Computed values

r2SCAN+rVV10 gives BN (P63/mmc) an E_form of -1.4 eV per atom. Measurements on BN (P63/mmc) find a formation enthalpy of -254.4 kJ/mol (hexagonal, 298 K).